Calculated properties

## the gas-phase dissociative electron attachment e⁻ + Cu(NH2)(acac) → Cu(acac) + NH2⁻, acac: acetylacetonato
B2GP-PLYP-D3(BJ)//ωB97X-D3(BJ) results
remark: not checked against measurements; the double hybrid and the other functionals disagree
reaction threshold energy from thermochemistry at 0 K: 1.02 eV

## Cu$_4$O$_3$ (Fddd)
RPBE//rev-vdW-DF2 results
remark: not checked against measurements; open d shells are described poorly without a U
enthalpy of formation at 298 K from solid Cu and O$_2$ gas at 1 bar (harmonic approximation): -0.391 eV/atom